hexagonal CaCdOSe (space group P63mc) / r2SCAN+D4 / lowest zone-centre optic mode frequency (negative when imaginary) 45.13 cm⁻¹ / ⟨ε∞⟩ 5.100 / zero-frequency electronic refractive index (directional average) 2.258